formula & space group & functional & result \\
\hline
MgSe$_2$O$_6$F$_2$ & P$\bar{3}$ & r²SCAN+rVV10 & computed electronic band gap 4.5 eV \\
Ni$_4$Ca$_3$Ge$_4$ & Immm & r2SCAN meta-GGA & Ca-3d N(E$_F$) per eV per Ca atom 0.31; Ni-3d N(E$_F$) per eV per Ni atom 0.62; Ge-4s N(E$_F$) per eV per Ge atom 0.027; Ge-4p N(E$_F$) per eV per Ge atom 0.50 \\